r2SCAN+rVV10 predicts that a (0001)-cut slab of B4 (wurtzite, P63mc) GaN with 2 cationic layers and vacuum on both sides (2×2 cell, with 1 × (N³⁻ added on the positive face and N³⁻ taken off on the negative face) per 35 Å² cell, faces named by its polarization as cut) (remark: not checked against measurements; the film left that phase as it relaxed, and what it became depends on the search; the phase may yet survive in DFT) has a ⟨dM–N⟩ for μ_3-N at the negative polar surface of 1.86 Å, an average Bader charge of 3-fold cation-coordinated nitrogen at the negatively polarized surface of -1.52 e, a ⟨dM–N⟩ for μ_4-N at the negative polar surface of 1.98 Å and an average Bader charge of 4-fold cation-coordinated nitrogen at the negatively polarized surface of -1.58 e.